Sr$_3$Nd$_4$O$_9$ [Cc] was studied in r²SCAN0, where its volumetric mass density equals 6.67 g/cm³ and its signed distance to the hull of all other phases (positive above) equals 41 meV atom⁻¹.
La$_2$RhZn$_{16}$ [R3m] was studied in DFT (r2SCAN), where its volumetric mass density equals 7.69 g/cm³, its signed distance to the hull of all other phases (positive above) equals 9 meV atom⁻¹, its cohesion energy equals 2.27 eV per atom and its DOS at the Fermi level equals 0.42 per eV per atom.
CoPdSn$_4$ [P4/mmm] was studied in DFT (r2SCAN), where its volumetric mass density equals 8.46 g/cm³, its signed distance to the hull of all other phases (positive above) equals 29 meV atom⁻¹, its cohesion energy equals 3.79 eV per atom and its DOS at the Fermi level equals 0.39 per eV per atom.
PbMg$_{30}$FeO$_{32}$ [P4/mmm] was studied in r²SCAN+U, where its volumetric mass density equals 4.04 g/cm³ and its signed distance to the hull of all other phases (positive above) equals 65 meV atom⁻¹.
MgCdSn2P4 [I-4] was studied in DFT (r2SCAN), where its volumetric mass density equals 4.09 g/cm³, its signed distance to the hull of all other phases (positive above) equals -1 meV atom⁻¹ and its cohesion energy equals 3.15 eV per atom.
Within DFT (r2SCAN), langasite-type Sr$_3$Ga$_3$TaSi$_2$O$_{14}$ is found to have a volumetric mass density of 5.11 g/cm³, a signed distance to the hull of all other phases (positive above) of -19 meV atom⁻¹ and a cohesion energy of 6.01 eV per atom. As measured, it has a density of 5.12 g/cm³ (langasite type, single crystal, 298 K).
CaSc$_2$O$_4$ [Pnma] was studied in r²SCAN+rVV10, where its volumetric mass density equals 3.96 g/cm³, its signed distance to the hull of all other phases (positive above) equals -24 meV atom⁻¹ and its cohesion energy equals 6.90 eV per atom. In experiments on it, the density is 3.89 g/cm³.
AcSiSe$_3$ [P2$_1$/c] was studied in r²SCAN+D4, where its volumetric mass density equals 5.95 g/cm³ and its signed distance to the hull of all other phases (positive above) equals -86 meV atom⁻¹.
Within rev-vdW-DF2, In$_2$SnSe$_4$ [C2/m] is found to have a volumetric mass density of 5.73 g/cm³, a signed distance to the hull of all other phases (positive above) of 28 meV atom⁻¹ and a DOS at the Fermi level of 0.10 per eV per atom.
Within DFT (r2SCAN), Y$_3$MgO [Pm$\bar{3}$m] is found to have a volumetric mass density of 4.51 g/cm³, a signed distance to the hull of all other phases (positive above) of 28 meV atom⁻¹, a cohesion energy of 4.69 eV per atom and a DOS at the Fermi level of 0.45 per eV per atom.
Within DFT (r2SCAN), Sr$_3$LuIrO$_6$ [R$\bar{3}$c] is found to have a volumetric mass density of 7.75 g/cm³, a signed distance to the hull of all other phases (positive above) of -6 meV atom⁻¹ and a cohesion energy of 5.82 eV per atom.
Li$_2$CaGeO$_4$ [I$\bar{4}$2m] was studied in r²SCAN+rVV10, where its volumetric mass density equals 3.70 g/cm³, its signed distance to the hull of all other phases (positive above) equals -23 meV atom⁻¹ and its cohesion energy equals 5.09 eV per atom.
Within r²SCAN+U, NaCeMo2O8 [I-4] is found to have a volumetric mass density of 4.93 g/cm³ and a signed distance to the hull of all other phases (positive above) of -27 meV atom⁻¹.
Ge$_2$Te$_3$ [C2/m] was studied in r²SCAN+rVV10, where its volumetric mass density equals 4.97 g/cm³, its signed distance to the hull of all other phases (positive above) equals 54 meV atom⁻¹ and its cohesion energy equals 3.13 eV per atom.
Within vdW-DF-cx, K2NiF4-type Ba2RuO4 [I4/mmm] is found to have a volumetric mass density of 7.02 g/cm³, a signed distance to the hull of all other phases (positive above) of -23 meV atom⁻¹ and a DOS at the Fermi level of 0.50 per eV per atom.
Mn3O2F4 [P42/mnm] was studied in DFT (r2SCAN), where its volumetric mass density equals 4.31 g/cm³, its signed distance to the hull of all other phases (positive above) equals 21 meV atom⁻¹ and its cohesion energy equals 4.67 eV per atom.